First-principles data

polar Pca2₁ HfO2 with cation-site fractions of 12.5% Lu and 12.5% Nb, fully relaxed (zero stress), one Hf24Lu4Nb4O64 SQS realization, single ferroelectric domain, Voigt axes 1 ∥ long lattice vector and 3 ∥ P counted from fluorite by DFT-PBEsol (remark: not checked against measurements) → C11 356 GPa, C22 377 GPa, C33 366 GPa, C23 125 GPa, C13 107 GPa, C12 138 GPa
fragmentation of surface-bound Ni(CO)2 into Ni(CO) and CO adsorbates on NiSi(010) (Ni and Si in the terminating layer, unit cell edges b < a < c) by optB88-vdW//rev-vdW-DF2 (remark: this method puts whole depositions too far uphill) → energy change of the surface reaction, each species adsorbed on its own -0.27 eV
clean (0001) facet of Co, reaction C6H6N* + H2 → aniline + H* at a full inhibitor layer of aniline (bound by aniline → C6H6N* + ½ H2; 2.0 per nm²), 1.47 nm² of surface per supercell by optB88-vdW//r2SCAN+rVV10 (remark: r2SCAN+rVV10 missed its lab check on layers' densities and losses) → saddle-point energy relative to the isolated reactants 0.39 eV, highest barrier measured from an on-path minimum 0.42 eV, reaction energy to the adsorbed products, relative to the separated reactants -0.72 eV, reaction energy between isolated reactants and isolated products 0.47 eV, by-product desorption energy 1.19 eV
Si(100)-(2×1):H,OH with one of each on every dimer and all OH along the same edge of the row, F atom (bonded to Si of the surface) of reacted NF3 (split into N (on Si) and 3 × F (on Si)), θ = 0.85 nm⁻² by PBEsol ΔSCF on r2SCAN+rVV10 geometries (remark: other products may be lower) → BE(F 1s) relative to E_vac of the surface prior to adsorption (single-line experimental calibration) 689.79 eV